DFT results

r2SCAN+rVV10 run on Fe2Si (P-62m), (10-10) surface, 22.2 Å film finished: work function φ = 4.74 eV
DFT-r2SCAN run on OSbSe, Te_Sb center in a sheet, site fraction 1/10 finished: work function φ = 4.93 eV
N12 run on CuHfP₂ (100) surface (P4/nmm), 10.6 Å thick film finished: work function φ = 4.44 eV
r2SCAN+SOC run on V₃W₅ (110) surface (P4/mmm), 6.5 Å thick film finished: work function φ = 4.90 eV
DFT-PBEsol run on Co₂GaNb (110) surface (Fm3̄m), 8.3 Å thick film finished: work function φ = 4.52 eV
DFT-HSE06 run on CoNi₂Ru (112̄0) surface (P6̄m2), 6.4 Å thick film (remark: doubtful: the run may have ended in a false, metastable or unconverged electronic or spin state) finished: work function φ = 4.38 eV
DFT-r2SCAN run on F₃InLi, (001) thin film, thickness: approx. 13 Å, indexing: ordered cell, substitution: Al for outermost In finished: work function φ = 4.71 eV
DFT-HSE06 run on AuIn₄PdSr₂ (010) surface (Amm2), 11.4 Å thick film finished: work function φ = 3.53 eV
rev-vdW-DF2 run on HfS₆TaZr (Cm), 2D sheet, 1-layer slab (remark: doubtful) finished: work function φ = 5.46 eV
DFT-HSE06 run on IrMgZn (110) surface (I4mm), 13.3 Å thick film finished: work function φ = 4.29 eV
r2SCAN+rVV10 run on PtSe4, Ir substituting for Pt in a sheet, 1 in 4 finished: work function φ = 5.24 eV
DFT-r2SCAN run on BiGeY (001) surface (Cmcm), 12.4 Å thick film finished: work function φ = 3.76 eV
r2SCAN+rVV10 run on LiNi₂Si (110) surface (Fm3̄m), 3.9 Å thick film finished: work function φ = 3.85 eV
DFT-HSE06 run on Al₂B₂CoMn₂ (100) surface (Cmmm), 4.3 Å thick film finished: work function φ = 4.36 eV
DFT-r2SCAN run on CaFeNiAs2, (100) film, about 8 Å thick, with Bi for the outermost As (remark: doubtful) finished: work function φ = 4.07 eV
DFT-r2SCAN run on Zr3Se, (110) film, about 8 Å thick finished: work function φ = 3.23 eV
DFT-PBEsol run on MgPd₂Y (110) surface (P4/mmm), 4.8 Å thick film finished: work function φ = 3.46 eV
r2SCAN+rVV10 run on Mo₂NiRh (110) surface (Pmmm), 4.4 Å thick film finished: work function φ = 4.92 eV
DFT-HSE06 run on GaRh₃ (311) surface (Pm3̄m), 11.4 Å thick film finished: work function φ = 4.77 eV
DFT-r2SCAN run on Co₂NiW (100) surface (I4/mmm), 5.4 Å thick film finished: work function φ = 4.78 eV
DFT (LDA) run on Pb₃Yb, (111) thin film, thickness ≈ 8 Å, Pd substituted for the outermost Pb finished: work function φ = 3.85 eV
DFT (LDA) run on NbTe₂ (P6₃/mmc), 2D sheet, 2-layer slab (remark: doubtful) finished: work function φ = 5.40 eV
DFT-r2SCAN run on VCo4Al5 (P4/mmm), (110) surface, 7.9 Å film finished: work function φ = 4.76 eV
r2SCAN+D3(BJ) run on gray As (R3̄m), 2D sheet, 4-layer slab finished: work function φ = 4.31 eV; vs experiment: As (R-3m): work function 3.75 eV (photoelectric)